Simulation summary

A C atom (bonded to 3 H and Al; C-Al 1.95 Å) of intact adsorbed AlMe2(OiPr) on surface of dried amorphous SiO2, with exposed Si atoms under strain and 1.4 free OH per square nanometre (surface coverage 0.69 nm⁻²) was studied in r2SCAN ΔSCF on r2SCAN+rVV10 geometries (remark: not checked against measurements; one small patch, and a learned potential made the glass; the surface is metastable, as it has a lower form; at best metastable, as a reacted form is lower), where its core-level C 1s binding-energy shift (relative to C bonded to 3 H and Al in gaseous AlMe2(OiPr), 1.95 Å from its heavy neighbour) equals -0.04 eV, its initial-state part of the C 1s shift (relative to C bonded to 3 H and Al in gaseous AlMe2(OiPr), 1.95 Å from its heavy neighbour) equals 0.57 eV and its final-state (screening) part of the C 1s shift (relative to C bonded to 3 H and Al in gaseous AlMe2(OiPr), 1.95 Å from its heavy neighbour) equals -0.61 eV.

Within HSE06 ΔSCF on r2SCAN+rVV10 geometries, a C atom (in C11H24N3Zr; bonded to 3 H, N and Zr) of reacted ZrCp(NMe2)3 (turned into C11H24N3Zr (with H from the slab, on Hf and O)) on hydroxyl-covered monoclinic HfO2(001) with a bridging OH density of 7.6 × 10¹⁴ cm⁻² (surface coverage 0.95 nm⁻²) (remark: not checked against measurements; other products may be lower) is found to have a C 1s BE shift vs. C bonded to 3 H and N in ZrCp(NMe2)3(g) of -0.55 eV.